Calculated properties

orthorhombic PbCdSn₂S₄ (#74) by HSE (remark: doubtful: it includes the strain energy of another functional's geometry) → formation energy from the elements -0.42 eV/atom
cubic TaB (tantalum monoboride) (#225) by HSE → calculated band gap 0.00 eV; vs measured: TaB (Cmcm): band gap = 0 eV (a metal, no gap)
(100) tetragonal LaYBi surface (#139), film thickness 8.9 Å by SOGGA (remark: doubtful: it includes the strain energy of another functional's geometry) → surface energy σ 1.02 J/m^2
(010) monoclinic CdZn₂S₃ surface (#9), film thickness 11.7 Å by Stillinger-Weber (force field) → surface energy σ 1.06 J/m^2